First-principles data

rev-vdW-DF2 gives HfPd<sub>6</sub>Zn<sub>5</sub>(010) surface (Cmmm) (18.1 Å thick film) an E<sub>vac</sub> − E<sub>F</sub> of 4.53 eV.